Calculated properties

orthorhombic RbTaO3 (rubidium tantalum oxide) (Cmcm)
functional: r2SCAN meta-GGA
total magnetic moment per atom: 0.0 μB per atom

Be4AlC2N (P3m1)
functional: the RPA on formation and cohesion (on PBEsol's orbitals)
RPA formation energy: -0.58 eV atom⁻¹
atomisation energy per atom within the random phase approximation (RPA): 4.92 eV atom⁻¹

MgNiAl2 (Cmcm)
functional: DFT (PBE)
volume: 16 Å3/atom

double perovskite Sr2MgWO6 (I4/m)
functional: r2SCAN meta-GGA
volume: 12 Å3/atom

hexagonal Li3Sb
functional: DFT (PBE)
volumetric mass density: 3.00 g/cm^3
cohesive energy per atom: 2.52 eV atom⁻¹
experimental value: density 2.98 g/cm³ (α, from unit cell)

cubic Sr-Pb compound Sr2Pb (Fm-3m)
functional: HSE06 hybrid DFT
calculated energy gap: 0.8 eV

monoclinic LaB3O6 (P21)
functional: HSE06 hybrid DFT
calculated smallest direct gap: 7.22 eV
volumetric mass density: 5.02 g/cm^3
ΔE vs. competing phases: 10 meV atom⁻¹
experimental value: LaB3O6 (C2/c): density 4.2 g/cm³ (single crystal, X-ray density, X-ray diffraction)

LiLa2BiO6 (P21/c)
functional: DFT (PBE)
volumetric mass density: 6.91 g/cm^3
ΔE vs. competing phases: 25 meV atom⁻¹
cohesive energy per atom: 5.48 eV atom⁻¹

cubic Cu2MgO4 (copper magnesium oxide) (Fd-3m)
functional: DFT (PBEsol)
volume: 10 Å3/atom

scheelite-type LuCrO4
functional: r2SCAN meta-GGA
maximum local magnetic moment: 0.77 μB
μ0M: 0.00 T
energy of the lowest non-ferromagnetic order relative to the ferromagnetic state: -1 meV per magnetic atom

cubic CoZnH3 (cobalt zinc hydride) (Pm-3m)
functional: r2SCAN meta-GGA
formation energy per atom: 0.2 eV atom⁻¹

hexagonal Y-Sc-Ga compound Y3Sc2Ga3 (P63/mcm)
functional: DFT (PBE)
volumetric mass density: 4.90 g/cm^3
ΔE vs. competing phases: 15 meV atom⁻¹
cohesive energy per atom: 4.11 eV atom⁻¹
electronic DOS g(EF): 1.22 per eV per atom